Computed values

- Ag2MoTe4O12 (C2/c): r2SCAN E_form -1.16 eV/atom
- Sb8S3 (R-3m): vdW-DF3-opt2 total magnetic moment per atom 0.00 Bohr magnetons per atom
- VFe4Co (P4/mmm): r2SCAN maximum atomic magnetic moment μ_max 2.96 μB, μ_0M_s 1.71 T, magnitude of the spin polarization at the Fermi level 22 %
- Cd2MnTe3 (P3m1): the RPA on the spins' coupling (on r2SCAN+U's orbitals) FM stabilisation energy in the random-phase approximation (RPA) -14 meV per magnetic atom, exchange coupling J through a single anion (RPA) -3.5 meV
- Ba2As2Se5 (P21): derived from G0W0@HSE06 Eg(G0W0) − Eg(HSE06) 0.42 eV
- Ag2SiS3 (P21/c): the RPA on a reaction (on r2SCAN's orbitals, with some energies from r2SCAN) (remark: with the correction of another form of a product) ΔE_RPA for loss of S(s) 0.44 eV per S atom
- Na2SO4 (Cmcm): AFQMC on cohesion (against r2SCAN) cohesive energy correction ΔE_coh from AFQMC -0.03 eV/atom
- ordered Ba1.5Sr0.5CaMoO6 (101) (P-4m2): r2SCAN (remark: perhaps lowered by a distortion) E_surf 1.08 J/m²
- Ni3Ir13 (Amm2): r2SCAN E_form 0.07 eV/atom
- CuC2H3PO3·H2O (P21/c): r2SCAN+U+rVV10 (remark: the magnetic order is undecided) total magnetic moment per atom 0.00 Bohr magnetons per atom
- Mg2ZnS3 (Cc): AMSET (on r2SCAN's bands) electron mobility in the cell 171.0 cm² V⁻¹ s⁻¹, hole mobility μp in the solar cell 12.4 cm² V⁻¹ s⁻¹
- HgCr2S4 (Fd-3m): r2SCAN D_calc 5.27 g cm⁻³, E_compound − E_competing phases -39 meV atom⁻¹, cohesive energy of the solid 3.60 eV/atom [experiment: density = 5.32 g/cm³ (spinel)]